crystal  symmetry  functional  remark  conduction-band effective mass [m₀]
ZnInGaS3Te  P1  DFT (r2SCAN)  -  0.21
BeMgCd2TeSe3  Cm  r2SCAN-L  -  0.17
Li3Lu2ScPt3Sn3  Imm2  DFT (r2SCAN)  doubtful  1.17
Mg7HgO8  Pmmm  DFT-PBEsol  -  0.34
CsLi2BiBr6  R-3  r2SCAN+D4  -  0.85
K3BrCl2F6  C2/m  hybrid DFT (HSE06)  -  1.02
CaAl2S4  P-42m  DFT (r2SCAN)  -  0.35
Y2AsPSe8  C2  r2SCAN+D3(BJ)  -  0.90
CsH2I  Pmmn  PBEsol+D3  -  1.07
ScAgS2  P3m1  DFT-PBEsol  -  0.82
InSeS  P21/c  MS-B86bl  -  0.50
CaCdHf2O6  Imm2  r2SCAN+D3(BJ)-ATM  -  0.47
CaZn5O6  C222  r2SCAN+D3(BJ)-ATM  -  0.25
AlNbO4  I41md  SOGGA  -  1.59
ordered Mg0.25Cd0.75S0.25Te0.75  R3m  hybrid DFT (HSE06)  -  0.16
AgZnAsO4  I-4  DFT (r2SCAN)  -  0.35
LiNbRhGa  F-43m  DFT-PBEsol  -  0.27
ordered Mg0.2Zn0.8Se0.2Te0.8  R3m  TASK  -  0.22
Rb2KIrO6  Fm-3m  DFT-PBEsol  -  1.09
MgTiRhAl  F-43m  DFT-PBEsol  -  1.33
LiTaOsSi  F-43m  WC  -  0.33
Hf2N2Se  P63/mmc  DFT-PBEsol  -  0.42
Ba4Tl3InBi4  Cm  hybrid DFT (HSE06)  doubtful  0.25
ordered In0.25Al0.75As0.25Sb0.75  Cm  DFT-PBEsol  -  0.08